Simulation summary

compound  space group  system  functional  remark  result  experiment
Ga1 Pd1 Rh1 Zn1(1 1 0) surface  F-43m  film thickness 12.7 Å  HSE06  doubtful: it includes the strain energy of another functional's geometry  surface energy 1.31 J/m²  -
Ca6VS7O  I4mm  -  PBEsol  -  formation enthalpy -2.00 eV per atom  -
delafossite AgInO2  -  Ca substitutional on In (CaIn), 1 out of 7  r2SCAN  -  M_tot per cell 1 μ_B; maximum site-projected spin moment 0.076 μ_B  -
Ba1 Be2 N2(1 0 1) surface  I4/mcm  film thickness 9.3 Å  HSE06  -  E_vac − E_VBM 3.74 eV  -
Cu6 Ga6 Y1  C2/m  Hg substitutional on Ga (HgGa) (site 3 of 3), 1 out of 12  SG4  doubtful: it includes the strain energy of another functional's geometry  substitution energy E_sub 0.77 eV  -
Co2 Mo1(0 0 1) surface  Cmcm  film thickness 10.2 Å  HSE06  doubtful: it includes the strain energy of another functional's geometry  surface energy -0.06 J/m²  -
C5 Si4 Ti1  Imm2  Ge substitutional on C (GeC) (next to 4 Si), 1 out of 25  r2SCAN  -  cell length a 3.150 angstrom; lattice parameter b 15.87 angstrom; cell length c 4.485 angstrom; average distance from the impurity site to the 4 nearest atoms 2.224 angstrom; ΔV/V (per-atom volumes) 3.105 %  -
Si1 Te1  R-3m  -  LDA  -  near-Fermi-level density of states (DOS, window half-width ≈ 0.2 eV) 0.116 states/eV per atom  -
Pt1 Si2 Zr1(0 0 1) surface  Cmcm  film thickness 5.9 Å  r2SCAN  -  surface energy 1.64 J/m²  -
Bi2S2Se  Immm  (100) surface, 12.2 Å film  PBEsol  doubtful: the cells may differ in a second way, such as a distortion that only some of them made, so their differences needn't come from the stated change  surface energy 0.35 J/m²  -
Ta9Re2Si16  C2  middle pair  PET-OMAD-S (machine-learned potential)  -  defect–defect interaction energy (negative if attractive) -0.581 eV  -
K2AuSb  Cmcm  Mg substituting for Au, 1 in 8  PET-MAD-S 1.6 (machine-learned potential)  -  substitution energy E_sub 0.22 eV  -
Cd1 Pb1 Sn2 Te4(0 1 0) surface  C2/m  film thickness 11.1 Å  r2SCAN+rVV10  -  E_vac − E_VBM 4.47 eV  -
Cl1 F3 Pd1 Rb2  Amm2  -  r2SCAN  -  volume 22.4 Å^3/atom  -
Cr2 Ni1 S4  I4_1/amd  -  PBEsol  doubtful  cell length a 6.748 angstrom; cell length c 9.541 angstrom  -
YAuIn  P31m  neutral Au-on-In antisite, 27-atom cell  r2SCAN  -  near-Fermi-level density of states (DOS, window half-width ≈ 0.4 eV) 0.456 states/eV per atom  -
LaAgPb  P63mc  (11-20) surface, 7.3 Å film  r2SCAN  -  electron work function 3.78 eV  -
Ca1 Rb2 S3 Se1 Zn2  Cm  -  r2SCAN  doubtful  direction-averaged hole mass mh (harmonic mean) 0.769 mₑ  -
Se4 Ti5  I4/m  Li substitutional on Ti (LiTi) (12-fold site), dopant: Li, 4%  rev-vdW-DF2  -  near-Fermi-level density of states (DOS, window half-width ≈ 0.4 eV) 0.774 states/eV per atom  -
L10 CoNi  P4/mmm  -  SevenNet-l3i5 (machine-learned potential)  -  volume 10.9 Å^3/atom  -
Rh1 W1(1 0 1) surface  P4/mmm  film thickness 11.2 Å  LDA  -  theoretical energy band gap 0.00 eV  bulk Rh1 W1 (phase not stated): band gap = 0 eV (a metal, no gap)
Ca1 Co2 P2  P4/nmm  -  r2SCAN  -  near-Fermi-level density of states (DOS, window half-width ≈ 0.2 eV) 0.544 states/eV per atom  -
Sc2IrCo  Fm-3m  (110) surface, 11.1 Å film  HISS  doubtful: it includes the strain energy of another functional's geometry  surface energy 1.94 J/m²  -
C2 N3 Nb4 W1  P-6m2  -  SCAN+rVV10  -  near-Fermi-level density of states (DOS, window half-width ≈ 0.4 eV) 0.316 states/eV per atom  -
K2CuPbN6O12  Fmmm  neutral K vacancy, 44-atom cell  HSE06  doubtful: the run may have ended in a false, metastable or unconverged electronic or spin state  near-Fermi-level density of states (DOS, window half-width ≈ 0.4 eV) 0.059 states/eV per atom; near-EF spin polarization -95.70 %; maximum site-projected spin moment 0.709 μ_B  -
F6 Mg1 Mn1 Rb2  P4/mmm  Ca substitutional on Mg (CaMg), 1 out of 4  r2SCAN+rVV10  not the ground state  substitution energy E_sub -0.81 eV  -
AuGaBrI3  P1  -  r2SCAN+D3(BJ)  -  theoretical direct gap Eg,dir 2.569 eV  -
Mg6Ti11BiO30  P1  -  r2SCAN  -  maximum site-projected spin moment 0.158 μ_B  -
TiFe2Co5  I4/mmm  -  r2SCAN  doubtful  volume 11.7 Å^3/atom  -
Cu2 Se4 Sn1 Zn1  I-42m  Hf substitutional on Cu (HfCu), 1 out of 8  HSE03  doubtful  M_tot per cell 0.250 μ_B; maximum site-projected spin moment 0.099 μ_B  -
Ca3 O4 Zn1  Pmn2_1  neutral vacancy on the O sublattice (VO) (site 2 of 3), 32-atom simulation cell, with respect to the elemental phases  LDA  doubtful: it includes the strain energy of another functional's geometry  energy of formation 5.42 eV  -
N2 Nb1 Y1(1 0 0) surface  Pnma  film thickness 11.2 Å  r2SCAN  -  electron work function 3.84 eV  -